Simulation summary

crystal; case; theory; remark; result
fcc Cu Σ11 (113)[1-10] symmetric tilt GB with N at the boundary; solute coverage of 1.18 nm⁻²; GGA-PBEsol; the same calculation in r2SCAN missed its lab check; energy change on moving the solute from its most stable bulk Cu site to the most stable segregation site (negative if bound) -0.63 eV
Cl diffusion along the coincidence interface of Cu(111) with N-terminated TiN(111); matched at 4:3 surface cells, rotated by 30°, TiN strained by -2.4% and -2.4%; RPBE; "the same calculation in r2SCAN missed its lab check; an idealized interface"; segregation energy relative to the most stable site in bulk Cu (negative = favourable) -0.82 eV
S diffusion along the coincidence interface of Cu(111) with β-Si3N4(0001); near-coincidence 9:1 cell, rotated through 0°, Si3N4 layer under -0.3% and -0.3% in-plane strain; RPBE; "the same calculation in r2SCAN missed its lab check; an idealized interface"; segregation energy relative to the most stable site in bulk Cu (negative = favourable) -1.06 eV